{"formula": "K2TaBiSe6", "sg": "R3", "xc": "v2-sregTM", "calculated bandgap energy [eV]": 0.00}
{"formula": "C12H12Cl4CuN2", "sg": "P-1, #2", "xc": "BEEF-vdW", "largest single-site spin moment (m_max) [μ_B]": 0.476}
{"formula": "MnFe2MgN", "sg": "P4/mmm, #123", "case": "ε_biax = +1% in the (001) plane", "xc": "LDA", "DOS near E_F (about ±0.2 eV) [states/eV per atom]": 0.929, "spin polarization around the Fermi energy [%]": -8.59, "largest single-site spin moment (m_max) [μ_B]": 1.263}
{"formula": "SnTe2", "sg": "Pa-3", "xc": "r2SCAN", "polycrystalline longitudinal sound velocity [km s⁻¹]": 2.578, "transverse sound velocity v_t of the polycrystalline aggregate [km s⁻¹]": 0.848, "Debye temperature from elastic constants [K]": 86.56}
{"formula": "Mo2WVSe5Te3", "sg": "Pm", "case": "at 3 GPa", "xc": "optB88-vdW", "remark": "doubtful: the average over energy may be far from the value at the Fermi level itself, and can even change the other way", "DOS near E_F (about ±0.4 eV) [states/eV per atom]": 0.391}
{"formula": "C20H18", "sg": "C2, #5", "case": "ε_biax = +3.6% in the (001) plane", "xc": "r2SCAN+rVV10", "remark": "doubtful", "electron effective mass m* [m₀]": 3.94}
{"formula": "Y3Sc3C2", "sg": "C2/m, #12", "case": "ordered C2/m structure with 61% unlike-atom pairs", "xc": "PBEsol", "calculated bandgap energy [eV]": 0.00}
{"formula": "Mn3Pd4In", "sg": "I4/mmm, #139", "case": "P = 2 GPa", "xc": "PBEsol", "remark": "not the ground state", "lattice parameter along the a axis [Å]": 4.090, "lattice constant c [Å]": 14.15, "density [g/cc]": 9.895, "average nearest-neighbor distance [Å]": 2.677, "min. In–1NN distance [Å]": 2.749, "longest In–X distance (X = first-shell neighbor) [Å]": 2.892}
{"formula": "Ta2Re", "sg": "I4/mmm, #139", "xc": "PBEsol", "DOS near E_F (about ±0.2 eV) [states/eV per atom]": 0.357, "mean magnitude of the group velocity on the Fermi surface [10⁵ m/s]": 7.665, "arithmetic mean of the Voigt and Reuss shear moduli [GPa]": 132.0, "VRH Young's modulus [GPa]": 340.1, "single-crystal elastic constant C11 [GPa]": 461.5, "single-crystal elastic constant C12 [GPa]": 179.2}
{"formula": "ordered HgSnSe0.5Te1.5", "sg": "C2/m, #12", "xc": "vdW-DF3-opt1", "DOS near E_F (about ±0.2 eV) [states/eV per atom]": 0.392}
{"formula": "Sr3FeNb2O9", "sg": "P-3m1, #164", "xc": "PBEsol", "net spin moment [μ_B/atom]": 0.27}
{"formula": "InAl5Sb6", "sg": "Pm, #6", "case": "+1% biaxial strain in (001), no Poisson relaxation", "xc": "PBEsol", "average nearest-neighbor distance [Å]": 2.690, "min. Sb–1NN distance [Å]": 2.665, "longest Sb–X distance (X = first-shell neighbor) [Å]": 2.817}